With HSE, we obtain for Se substituting for P in HgAsP (R3m) (1 in 16) a theoretical widest gap near the Fermi level of 0.259 eV.
With HSE, we obtain for HfZrW4 (F-43m) a theoretical band gap of 0.00 eV.
With HSE, we obtain for Br substituting for Cl in CdC4N2H4Cl2 (C2/m) (1 in 4) a theoretical widest gap near the Fermi level of 3.777 eV and a theoretical gap between filled and empty levels of 3.777 eV.
With HSE, we obtain for a neutral niobium antisite on the gold site in AuC₂Nb₄Zn (P6̄m2, No. 187) (32 atoms per supercell, pure elements as reference) (remark: doubtful: it includes the strain energy of another functional's geometry) a formation energy of 0.67 eV.
Calculations on the (100) surface plane of MgTe₅Y₄ (I4/m, No. 87) (9.6 Å thick film) with r2SCAN+SOC yield a density of states within about 0.2 eV of the Fermi level of 0.505 states/eV per atom.
Calculations on the (110) surface plane of CuScSe₂ (C2/m, No. 12) (11.1 Å thick film) with GGA-PBEsol yield an electron affinity of 4.26 eV.
With HSE, we obtain for MgNi₆Sc₅ (Immm, No. 71) a density of states within about 0.4 eV of the Fermi level of 0.499 states/eV per atom.
Calculations on the (111) surface plane of CrRh₃ (Pm3̄m, No. 221) (4.3 Å thick film) with r2SCAN+rVV10 (remark: doubtful) yield a work function of 5.03 eV.
With r²SCAN, we obtain for Ag substituting for Pd in LaYPd2 (P4/mmm) (1 in 16) a lattice constant a of 3.567 Å, a lattice constant c of 7.273 Å, a mean distance from the doped site to its 13 nearest neighbours of 3.284 Å and a change in volume per atom of 0.796 %.
With optB88-vdW, we obtain for the (100) surface plane of Ag₃AuBa₃ (C2/m, No. 12) (11.2 Å thick film) (remark: doubtful: it includes the strain energy of another functional's geometry) a surface energy of 0.58 J/m2.
Calculations on selenium substituting for antimony (next to 1 Ga and 3 In) in AlGa₄In₂Sb₇ (Imm2, No. 44) (1 out of 14) with PET-OMat-S (machine-learned potential) yield a substitution energy of -0.59 eV.
Calculations on Mg substituting for Zn in ZrAgZn2 (Fm-3m) (1 in 16) with HSE yield a density of states within about 0.4 eV of the Fermi level of 0.346 states/eV per atom.